Calculated properties

Task: estimate the r²SCAN on r²SCAN+rVV10 geometries result for a Si atom (bonded to 3 O and C) of intact adsorbed Si(nPr)(OMe)3 on clean (110) surface of molybdenum (coverage 0.65 per nm²) (remark: at best metastable, as a reacted form is lower).
Answer: Bader charge of Si (ground state) 3.08 e, Bader charge of Si (with the core hole, counting its charge) 2.83 e and adsorbate's gain of Bader electrons with the core hole (which overstates the charge transfer) 0.54

Q: What does r²SCAN on r²SCAN+rVV10 geometries give for a Si atom (in C5H14NSi; bonded to N and 3 C) of reacted SiMe3(NMe2) (split into C5H14NSi (on Ti) and H (on Ti)) on clean (0001) surface of titanium (coverage 0.84 per nm²) (remark: other products may be lower)?
A: The Bader charge of Si (ground state) is 2.84 e, the Bader charge of Si (with the core hole, counting its charge) is 2.07 e and the adsorbate's gain of Bader electrons with the core hole (which overstates the charge transfer) is 0.44.

Task: estimate the DFT (r2SCAN) result for a Si-on-Hf antisite paired with an interstitial H atom in hafnon (hafnium silicate) (charge +1).
Answer: Bader charge of Si (one atom 1.3 Å from the defect's centre) 3.20 e, Bader charge of O (one atom 1.6 Å from the defect's centre) -1.59 e, Bader charge of O (one atom 1.7 Å from the defect's centre) -1.50 e, Bader charge of O (one atom 2.1 Å from the defect's centre, the lower in value of 2 sorts there) -1.55 e, Bader charge of O (one atom 2.1 Å from the defect's centre, the higher in value of 2 sorts there) -1.49 e and Bader charge of O (one atom 2.3 Å from the defect's centre) -1.59 e

Task: estimate the r²SCAN on r²SCAN+rVV10 geometries result for a surface Si atom (bonded to 4 Ni and Si, and to N of the adsorbate; level with the adsorbate-free surface's top heavy atom) beside intact adsorbed MeNH2 on bare NiSi(010), in the setting Pnma, whose b is the shortest axis (coverage 0.89 per nm²) (remark: the thin slab distorts; the surface is metastable, as it has a lower form).
Answer: Bader charge of Si (ground state) 0.75 e and Bader charge of Si (with the core hole, counting its charge) 0.00 e

Q: What does r²SCAN on r²SCAN+rVV10 geometries give for a surface Si atom (bonded to 2 Si and 4 Ti, and to Si of the adsorbate; 0.2 Å below the adsorbate-free surface's top heavy atom) beside intact adsorbed SiH2(NHtBu)2 on bare C54-phase TiSi2(001) (coverage 0.64 per nm²) (remark: the thin slab distorts; the surface is metastable, as it has a lower form; at best metastable, as a reacted form is lower)?
A: The Bader charge of Si (ground state) is -0.64 e and the Bader charge of Si (with the core hole, counting its charge) is -1.41 e.

Task: estimate the r²SCAN on r²SCAN+rVV10 geometries result for a Si atom (bonded to H and 3 C) of intact adsorbed SiHMe3 on F-terminated amorphous Al2O3 (7.2 F nm⁻²) (coverage 0.90 per nm²) (remark: one small patch, and a learned potential made the glass; the surface is metastable, as it has a lower form).
Answer: Bader charge of Si (ground state) 2.75 e, Bader charge of Si (with the core hole, counting its charge) 1.79 e and adsorbate's gain of Bader electrons with the core hole (which overstates the charge transfer) 0.09

Task: estimate the r²SCAN on r²SCAN+rVV10 geometries result for a surface Si atom (bonded to F and 3 Si, and to O of the adsorbate; 1.4 Å below the adsorbate-free surface's top heavy atom) beside intact adsorbed AlMe2(OiPr) on fluorine-passivated Si(100)-2×1 surface with a single F on every dimer atom (coverage 0.85 per nm²) (remark: at best metastable, as a reacted form is lower).
Answer: Bader charge of Si (ground state) 1.55 e and Bader charge of Si (with the core hole, counting its charge) 0.48 e

Task: estimate the r²SCAN on r²SCAN+rVV10 geometries result for a Si atom (in F3Si; bonded to 3 F, and to O of the surface) of reacted SiF4 (split into F3Si (on Hf and O) and F (on Hf)) on clean m-HfO2(001) (coverage 0.95 per nm²) (remark: the surface is metastable, as it has a lower form; other products may be lower).
Answer: Bader charge of Si (ground state) 3.25 e, Bader charge of Si (with the core hole, counting its charge) 3.56 e and adsorbate's gain of Bader electrons with the core hole (which overstates the charge transfer) 0.33